amorphous SiO2 with an OH coverage of 4.1 nm⁻², etch step (*O)3SiF + H2O(g) → (*O)2SiF(OH) + *OH (H2O breaking the Si-O back bond), bonded neighbors of one Si in the initial state: F (1.59 Å), O (1.60 Å), O (1.63 Å), O (1.63 Å), lateral cell area 1.45 nm²
functional: RPBE//r2SCAN+rVV10
remark: r2SCAN+rVV10 missed its lab check on barriers; one patch of a glass that a learned potential made; one site of one small amorphous model; the reference surface relaxed to a lower form; the surface is metastable, as it has a lower form
activation energy from the adsorbed state: 1.49 eV
transition-state energy relative to the separated reactants: 1.12 eV
activation energy of the reverse reaction: 2.07 eV

Cl/Si(001)-(2×1), Cl-covered everywhere but the reaction site, reaction SiH2Cl2(g) → SiH2Cl* + Cl* (dissociative adsorption) at the two atoms of one dimer (bare Si and bare Si), cell cross-section 2.36 nm² parallel to the surface
functional: HSE06-D3(BJ)//r2SCAN+rVV10 with a ωB97M-V cluster correction
remark: r2SCAN+rVV10 missed its lab check on barriers
activation energy from the adsorbed state: 0.25 eV
transition-state energy relative to the separated reactants: -0.55 eV
activation energy of the reverse reaction: 1.80 eV
overall energy barrier (largest rise from any state to a later one): 0.25 eV